* NaLiVO2 [Cm]: PBE shortest center-to-vertex distance in the Li coordination polyhedron 1.982 angstrom, largest Li–ligand distance in the first coordination shell 1.983 angstrom
* monoclinic LiScAs$_{2}$O$_{7}$ [C2, #5]: PBEsol shortest center-to-vertex distance in the Li coordination polyhedron 2.084 angstrom, largest Li–ligand distance in the first coordination shell 2.167 angstrom
* RbLiF2 [C2/c]: PBEsol shortest center-to-vertex distance in the Li coordination polyhedron 1.805 angstrom, largest Li–ligand distance in the first coordination shell 1.880 angstrom
* monoclinic LiAgGeS$_{3}$ [P2$_{1}$, #4]: PBE shortest center-to-vertex distance in the Li coordination polyhedron 2.417 angstrom, largest Li–ligand distance in the first coordination shell 2.531 angstrom
* Li2TaNbO6 [C2]: PBEsol shortest center-to-vertex distance in the Li coordination polyhedron 2.050 angstrom, largest Li–ligand distance in the first coordination shell 2.087 angstrom
* alpha-lithium metaborate: r²SCAN shortest center-to-vertex distance in the Li coordination polyhedron 1.925 angstrom, largest Li–ligand distance in the first coordination shell 1.977 angstrom
* cubic Li$_{2}$RhAl [F$\bar{4}$3m, #216], ε = +3.6% along [110], all other strain components zero: r²SCAN (remark: doubtful) shortest center-to-vertex distance in the Li coordination polyhedron 2.563 angstrom
* Li2CoCl4 [Cmmm], +1.6% uniaxial strain along [100], other dimensions held: PBEsol (remark: doubtful) shortest center-to-vertex distance in the Li coordination polyhedron 2.516 angstrom, largest Li–ligand distance in the first coordination shell 2.546 angstrom
* monoclinic LiAg$_{2}$ [P2/m, #10]: LDA shortest center-to-vertex distance in the Li coordination polyhedron 2.644 angstrom, largest Li–ligand distance in the first coordination shell 3.091 angstrom
* monoclinic LiMnO$_{2}$ (lithium manganese dioxide) [P2/c, #13]: PBE shortest center-to-vertex distance in the Li coordination polyhedron 2.050 angstrom, largest Li–ligand distance in the first coordination shell 2.350 angstrom